DFT results

r2SCAN+rVV10 run on Cu3PS4 (I-42m) finished: magnetic moment per atom = 0.00 μB/atom
r²SCAN run on SmMgGe (No. 129) (remark: 4f moments left out) finished: magnetic moment per atom = 0.29 μB/atom
r²SCAN run on Ag₄ScSn₃Te₈ (No. 166) finished: B_0 = 51 GPa
derived from HSE06, and from the study of doping limits (r2SCAN+rVV10, against HSE06's band edges) run on MgAl₂Te₄ (No. 82) finished: width of the Fermi-level window between the doping limits = 1.43 eV
r²SCAN run on MgPt (No. 194) finished: cell volume per atom = 16.9 Å^3/atom
r2SCAN+rVV10 run on K3SbSe3S (R3c) finished: formation enthalpy = -1.04 eV/atom
r²SCAN run on ordered Sr₀.₅Ca₀.₅Cu₂ (No. 71) finished: formation enthalpy = -0.04 eV/atom
r2SCAN+U run on MnP₂O₇ (No. 63) finished: maximum on-site magnetic moment = 2.53 Bohr magnetons, magnetization = 0.00 T, energy advantage of parallel spin alignment over the best alternative arrangement = -8 meV per magnetic atom
vdW-DF-cx run on SnNF (No. 164) finished: calculated smallest valence-to-conduction band separation at the same k-point = 1.91 eV
a hydrogen-like model (on r2SCAN+rVV10's band mass) run on Ag₂HgSnSeS₃ (No. 8), Hᵢ (remark: a hydrogen-like estimate) finished: ionization energy of the deepest defect level, measured from the nearer band edge = 0.01 eV, donor level below the CBM = 0.01 eV
r2SCAN+U run on Ba6Nd2YMo3O18 (C2/m) finished: mass per unit volume = 6.39 g cm⁻³, energy above the lowest-energy combination of other phases = 4 meV/atom
r²SCAN run on CsCl-type HfNi finished: calculated bandgap energy = 0.00 eV